Calculated properties

Crystal; Symmetry; System; lab value; Theory; Remark; Result
tricobalt boride (Co3B); Pnma; (100)-oriented surface, d_slab = 12.7 Å; bulk Co3B (Pnma): band gap 0 eV (a metal, no gap); DFT-r2SCAN; -; calculated band gap E_g 0.00 eV
FeZr6As2; P-62m; Pb_As center, 1/6 substitution; -; PBEsol+DMFT; -; "max. long-lived d moment (PM state) 0.340 Bohr magnetons; largest instantaneous d-electron local moment 1.793 Bohr magnetons"
InPdTi; -; (10-10) slab, thickness ≈ 8 Å, Mg substituted for the outermost In; -; DFT-HSE06; -; calculated band gap E_g 0.00 eV
TaMoAs3; C2/m; -; -; MACE-MPA-0 (machine-learned potential); -; ΔH_f -0.32 eV atom⁻¹
WMn3O6; R-3; V_W^{×} center (site 2 of 2), 40-atom simulation cell, with respect to the elemental phases; -; r2SCAN+rVV10; not the ground state; defect formation enthalpy ΔH_f 4.88 eV
In8Cu4Ca; C2/m; V_In^{×} center (site 1 of 4), 26-atom simulation cell, with respect to the elemental phases; -; DFT-HSE06; doubtful: it includes the strain energy of another functional's geometry; defect formation enthalpy ΔH_f 0.27 eV
CuPd9Pt2; P4/mmm; -; -; vdW-DF3-opt2; -; N(E) within ~0.4 eV of E_F 1.518 states/eV per atom
TaSi2; P3212; Cr substituting for Si, 1 in 18; -; DFT-r2SCAN; -; "lattice parameter along the a axis 4.779 Å; lattice parameter c 6.610 Å; avg. dopant–NN distance (14 neighbors) 2.845 Å; ΔV/V (per-atom volumes) 0.855 %"
HfFeNiSi2; I-4m2; (100) surface, 5.5 Å film; -; HISS; -; "N(E) within ~0.2 eV of E_F 0.362 states/eV per atom; spin polarization near the Fermi level 26.35 %; maximum atom-resolved spin moment 2.633 Bohr magnetons"
Ni2RhIr; I-4m2; -; -; SevenNet-0 (machine-learned potential); -; frequency of the lowest Γ-point optical mode (negative values denote imaginary frequencies) 164.1 cm⁻¹
NiCoRu2Ge4(010); Cm; d_slab = 7.5 Å; -; DFT-HSE06; doubtful: it includes the strain energy of another functional's geometry; E_surf 1.73 J/m2
GaNi2La(11-20); R-3m; d_slab = 12.4 Å; -; DFT-r2SCAN; -; E_surf 1.35 J/m2
cadmium monoxide (CdO); P63/m; (0001)-oriented surface, d_slab = 7.4 Å; -; DFT-HSE06; -; electron affinity (EA) 4.27 eV
Cs4CrTe4; I-42m; -; -; DFT-PBEsol; without LO-TO splitting; top zone-centre optical mode 261 cm⁻¹
D88 pentatitanium trisilicide; -; Ni_Ti center (15-fold site), 1/20 substitution; -; DFT-r2SCAN; -; ΔE_sub 1.65 eV
NbCo; Pnma; (010) surface, 4.0 Å film; -; mBEEF; -; electron work function 4.49 eV
CoIr4(110); I4/m; d_slab = 12.6 Å; -; DFT-r2SCAN; doubtful; electron work function 5.13 eV
NiWV2; P4/mmm; -; -; DFT-HSE06; -; calculated band gap E_g 0.00 eV
Sn4IrCo3Mg4; I-42m; -; -; DFT-r2SCAN; doubtful: the cell isn't fully relaxed; mean atomic volume 18.6 Å³ per atom
Sn3TaS4Se4; Pm; -; -; r2SCAN+D3(BJ); -; ΔH_f -0.64 eV atom⁻¹
Co3In2O8; C2/m; (110) surface, 4.9 Å film; -; HISS; doubtful: this k-mesh is coarse for a metal; ionization energy 7.80 eV
AlIn4Ti5(101); P4/mmm; d_slab = 11.6 Å; -; MS1; doubtful: it includes the strain energy of another functional's geometry; E_surf 1.73 J/m2
Ge5Se2Te3; Cm; V_Ge^{×} center (site 5 of 5), 30-atom simulation cell, with respect to the elemental phases; -; DFT-r2SCAN; -; defect formation enthalpy ΔH_f 0.28 eV
B2 ruthenium monoaluminide; Pm-3m; Re_Al center, 1/16 substitution; -; AM05; doubtful: it includes the strain energy of another functional's geometry; ΔE_sub 0.92 eV
Pb8Se5STe2; F222; -; -; EV93; doubtful; electron effective mass 0.18 m_0
CoTeS2; R-3m; P_S center, P doping level: 12.5%; -; DFT (LDA); -; N(E) within ~0.4 eV of E_F 0.587 states/eV per atom
CuAuTiHf(110); P4mm; d_slab = 4.6 Å; -; DFT-PBEsol; -; electron work function 4.32 eV
NbYSi(001); P4/nmm; d_slab = 15.4 Å; -; DFT-r2SCAN; -; "mean NN distance 2.800 Å; slab thickness between the outermost nuclei 13.05 Å; closest atom–atom distance 2.710 Å"
AlRu3Ta2; P4/mmm; -; -; DFT-PBEsol; without LO-TO splitting; top zone-centre optical mode 348 cm⁻¹
P2Se; P21/m; S substituting for Se, 1 in 8; -; r2SCAN+D3(BJ); -; "calculated largest E_g near the Fermi energy 0.349 eV; calculated ε(lowest unoccupied) − ε(highest occupied) 0.349 eV"
Ir2NbTiY(100); I-4m2; d_slab = 4.3 Å; -; rev-vdW-DF2; doubtful: it includes the strain energy of another functional's geometry; E_surf 2.01 J/m2
Ti2NiPtGe2; P-4m2; -; -; DFT-r2SCAN; -; mean atomic volume 16.2 Å³ per atom